Simulation summary

Crystal & Symmetry & Method & Result \\
\hline
orthorhombic Cd3HgS4 & #38 & PBEsol & heat of formation -0.51 eV/atom \\
cubic WMnFeAl & #216 & MACE-MPA-0 (machine-learned potential) & B0 218 GPa \\